{"formula": "Be-Sn co-doped wurtzite GaN with 25% Be and 25% Sn on the cation sites", "case": "0 GPa, Ga24Be12Sn12N48 quasirandom supercell, single configuration, one polar domain", "xc": "r2SCAN+rVV10", "remark": "this method missed its lab check", "33 component of the piezoelectric strain tensor d [pm/V]": 4.6, "31 component of the piezoelectric strain tensor d [pm/V]": -2.2, "15 component of the piezoelectric strain tensor d [pm/V]": -2.7, "effective piezoelectric coefficient d33,f of a clamped film along c [pm/V]": 3.33}
{"formula": "wurtzite AlN with Mg on 12.5% of the cation sites and compensating vacancies on 4.17% of the N sites", "case": "stress-free, one quasi-random Al42Mg6N46 cell, single domain", "xc": "DFT-PBEsol", "remark": "the same calculation in r2SCAN+rVV10 missed its lab check", "33 component of the piezoelectric strain tensor d [pm/V]": 9.1, "31 component of the piezoelectric strain tensor d [pm/V]": -3.6, "15 component of the piezoelectric strain tensor d [pm/V]": -4.1, "effective piezoelectric coefficient d33,f of a clamped film along c [pm/V]": 6.50}
{"formula": "Zn-Ta co-doped wurtzite AlN with 4.17% Zn and 2.08% Ta on the cation sites", "case": "0 GPa, Al45Zn2TaN48 quasirandom supercell, single configuration, one polar domain", "xc": "hybrid DFT (HSE06)", "remark": "the same calculation in r2SCAN+rVV10 missed its lab check", "33 component of the piezoelectric strain tensor d [pm/V]": 5.8, "31 component of the piezoelectric strain tensor d [pm/V]": -2.4, "15 component of the piezoelectric strain tensor d [pm/V]": -2.7, "effective piezoelectric coefficient d33,f of a clamped film along c [pm/V]": 4.38}
{"formula": "polar Pca21 ZrO2 containing 6.25 Sr atoms per 100 cation sites and 3.12 compensating vacancies per 100 O sites (dopants successively filling adjacent cation sheets normal to [001])", "case": "stress-free Zr30Sr2O62 cell, monodomain, 1 = long axis, 3 = polarization direction with fluorite as the nonpolar reference", "xc": "r2SCAN+rVV10", "remark": "not checked against measurements; functionals disagree widely", "33 component of the piezoelectric strain tensor d [pm/V]": -1.6, "effective piezoelectric coefficient d33,f of a clamped film along c [pm/V]": -3.71}
{"formula": "Al0.83Sc0.17N (wurtzite), In content 12.5% of cation sites", "case": "0 GPa, Al34Sc8In6N48 quasirandom supercell, single configuration, one polar domain", "xc": "DFT (LDA)", "remark": "the same calculation in r2SCAN+rVV10 missed its lab check", "33 component of the piezoelectric strain tensor d [pm/V]": 11.4, "31 component of the piezoelectric strain tensor d [pm/V]": -4.6, "15 component of the piezoelectric strain tensor d [pm/V]": -3.9, "effective piezoelectric coefficient d33,f of a clamped film along c [pm/V]": 7.07}
{"formula": "GaN (wurtzite), La content 41.7% of cation sites", "case": "0 GPa, Ga28La20N48 quasirandom supercell, single configuration, one polar domain", "xc": "DFT (LDA)", "remark": "the same calculation in r2SCAN+rVV10 missed its lab check; uncertain, as one strain is very soft", "33 component of the piezoelectric strain tensor d [pm/V]": 22.5, "31 component of the piezoelectric strain tensor d [pm/V]": -13.9, "15 component of the piezoelectric strain tensor d [pm/V]": -26.8}
{"formula": "Y- and Nb-codoped o-HfO2 (Pca2₁), Y at 6.25% and Nb at 6.25% of the cation sublattice", "case": "cell and ions relaxed to zero stress, single Hf28Y2Nb2O64 SQS cell, single-domain state, 1 along the long axis, 3 along P measured from the fluorite phase", "xc": "hybrid DFT (HSE06)", "remark": "not checked against measurements", "33 component of the piezoelectric strain tensor d [pm/V]": -1.6, "31 component of the piezoelectric strain tensor d [pm/V]": -4.9, "32 component of the piezoelectric strain tensor d [pm/V]": -1.6, "15 component of the piezoelectric strain tensor d [pm/V]": -3.8, "24 component of the piezoelectric strain tensor d [pm/V]": 6.3, "effective piezoelectric coefficient d33,f of a clamped film along c [pm/V]": -3.36}
{"formula": "AlN (wurtzite), Er content 8.33% of cation sites", "case": "0 GPa, Al44Er4N48 quasirandom supercell, single configuration, one polar domain", "xc": "DFT-PBEsol", "remark": "the same calculation in r2SCAN+rVV10 missed its lab check", "33 component of the piezoelectric strain tensor d [pm/V]": 8.6, "31 component of the piezoelectric strain tensor d [pm/V]": -3.5, "15 component of the piezoelectric strain tensor d [pm/V]": -3.4, "effective piezoelectric coefficient d33,f of a clamped film along c [pm/V]": 5.87}
{"formula": "polar orthorhombic (Pca21) ZrO2 with Al on 3.12% of the cation sites, Gd on 3.12% of the cation sites and compensating vacancies on 1.56% of the O sites", "case": "stress-free, one quasi-random Zr30AlGdO63 cell, single domain, axis 1 the long one and 3 along the polarization as counted from fluorite", "xc": "hybrid DFT (HSE06)", "remark": "not checked against measurements", "33 component of the piezoelectric strain tensor d [pm/V]": -1.8, "31 component of the piezoelectric strain tensor d [pm/V]": -5.4, "32 component of the piezoelectric strain tensor d [pm/V]": -2.0, "15 component of the piezoelectric strain tensor d [pm/V]": -4.5, "24 component of the piezoelectric strain tensor d [pm/V]": 9.5, "effective piezoelectric coefficient d33,f of a clamped film along c [pm/V]": -3.75}
{"formula": "AlN (wurtzite), Sc content 25% of cation sites", "case": "0 GPa, Al36Sc12N48 quasirandom supercell, single configuration, one polar domain", "xc": "DFT (r2SCAN)", "33 component of the piezoelectric strain tensor d [pm/V]": 13.8, "31 component of the piezoelectric strain tensor d [pm/V]": -5.1, "15 component of the piezoelectric strain tensor d [pm/V]": -2.3, "effective piezoelectric coefficient d33,f of a clamped film along c [pm/V]": 8.66}
{"formula": "Ce-doped polar orthorhombic Hf0.5Zr0.5O2 (Pca2₁) with Ce on 9.38% of cation sites", "case": "cell and ions relaxed to zero stress, single Zr15Hf14Ce3O64 SQS cell, single-domain state, 1 along the long axis, 3 along P measured from the fluorite phase", "xc": "DFT (r2SCAN)", "remark": "not checked against measurements", "33 component of the piezoelectric strain tensor d [pm/V]": -2.1, "31 component of the piezoelectric strain tensor d [pm/V]": -3.6, "32 component of the piezoelectric strain tensor d [pm/V]": -2.0, "15 component of the piezoelectric strain tensor d [pm/V]": -3.1, "24 component of the piezoelectric strain tensor d [pm/V]": 8.0, "effective piezoelectric coefficient d33,f of a clamped film along c [pm/V]": -3.88}
{"formula": "AlN (wurtzite), Gd content 33.3% of cation sites", "case": "0 GPa, Al32Gd16N48 quasirandom supercell, single configuration, one polar domain", "xc": "DFT (LDA)", "remark": "the same calculation in r2SCAN+rVV10 missed its lab check", "33 component of the piezoelectric strain tensor d [pm/V]": 17.1, "31 component of the piezoelectric strain tensor d [pm/V]": -7.8, "15 component of the piezoelectric strain tensor d [pm/V]": -7.1, "effective piezoelectric coefficient d33,f of a clamped film along c [pm/V]": 8.71}
{"formula": "Mg-Zr co-doped wurtzite AlN with 8.33% Mg and 8.33% Zr on the cation sites", "case": "0 GPa, Al40Mg4Zr4N48 quasirandom supercell, single configuration, one polar domain", "xc": "DFT (r2SCAN)", "remark": "the same calculation in r2SCAN+rVV10 missed its lab check", "33 component of the piezoelectric strain tensor d [pm/V]": 8.6, "31 component of the piezoelectric strain tensor d [pm/V]": -3.3, "15 component of the piezoelectric strain tensor d [pm/V]": -2.9, "effective piezoelectric coefficient d33,f of a clamped film along c [pm/V]": 6.10}
{"formula": "wurtzite GaN with Sc on 50% of the cation sites, with the dopants confined to every second basal plane", "case": "stress-free, Ga24Sc24N48 cell, single domain", "xc": "r2SCAN+rVV10", "remark": "this method missed its lab check", "33 component of the piezoelectric strain tensor d [pm/V]": 14.7, "31 component of the piezoelectric strain tensor d [pm/V]": -5.7, "15 component of the piezoelectric strain tensor d [pm/V]": -5.2, "effective piezoelectric coefficient d33,f of a clamped film along c [pm/V]": 7.93}
{"formula": "Al0.67Sc0.33N (wurtzite), Lu content 8.33% of cation sites", "case": "0 GPa, Al28Sc16Lu4N48 quasirandom supercell, single configuration, one polar domain", "xc": "DFT (r2SCAN)", "remark": "the same calculation in r2SCAN+rVV10 missed its lab check", "33 component of the piezoelectric strain tensor d [pm/V]": 26.3, "31 component of the piezoelectric strain tensor d [pm/V]": -9.7, "15 component of the piezoelectric strain tensor d [pm/V]": -2.3, "effective piezoelectric coefficient d33,f of a clamped film along c [pm/V]": 13.17}
{"formula": "Ca-Hf co-doped wurtzite AlN with 4.17% Ca and 4.17% Hf on the cation sites", "case": "0 GPa, Al44Ca2Hf2N48 quasirandom supercell, single configuration, one polar domain", "xc": "DFT (r2SCAN)", "remark": "the same calculation in r2SCAN+rVV10 missed its lab check", "33 component of the piezoelectric strain tensor d [pm/V]": 7.0, "31 component of the piezoelectric strain tensor d [pm/V]": -2.8, "15 component of the piezoelectric strain tensor d [pm/V]": -2.8, "effective piezoelectric coefficient d33,f of a clamped film along c [pm/V]": 5.10}